Computed values

formula, space group, case, measured, functional, result
Au2 In1 Sb3, Imm2, using the InGa2Sb3 cell parameters, -, GGA-PBE, density of electronic states g(E) within roughly 0.2 eV on either side of the Fermi level 0.638 states/eV per atom
CuAu-I AlGaAs2, -, under uniaxial strain of +0.5% in the [100] direction, -, DFT-LDA, calculated minimum vertical band gap 1.025 eV
La2 Lu1 O6 Y1, P3m1, "+1.5% strain along the [11-20] axis, no transverse cell relaxation", -, rSCAN, calculated energy band gap 3.87 eV
Ge2 Pt1 Zn1, Pnnm, -, -, GGA-PBEsol, average volume per atom 17.0 A^3/atom
Al4P3As, Amm2, +1.2% uniaxial strain along [010], -, r2SCAN meta-GGA, εs 9.7
Mg2TiSiO6, R3, +1.6% biaxial strain in the (10-10) plane, -, rigid-ion Morse (force field), average volume per atom 10.1 A^3/atom
corundum-type dititanium trioxide, R-3c, under uniaxial strain of +1% in the [11-20] direction, "unstrained Ti2O3 (R-3c): density 4468 kg/m³; unstrained Ti2O3 (corundum, R-3c): a = 5.149, c = 13.642 Å (298 K)", GGA-PBE, a 5.104 Å; lattice constant c 13.97 Å; theoretical density 4.514 g/cm³; ⟨dNN⟩ 2.023 Å; shortest O–neighbor distance in the first coordination shell 2.022 Å; maximum distance from O to its first-shell neighbors 2.083 Å
Hg1 S4 Zn3, P3m1, -, -, Stillinger-Weber (force field), elastic stiffness constant C44 21.17 GPa